First-principles data

| formula | space group | method | σ_abs/V for a small spherical nanoparticle in water at λ = 400–700 nm [μm²/μm³] | σ_abs/V for a small spherical nanoparticle in water at λ = 700–1350 nm [μm²/μm³] |
|---|---|---|---|---|
| Ba3Rh2Zn4 | C2/m | r²SCAN | 22 | 6.3 |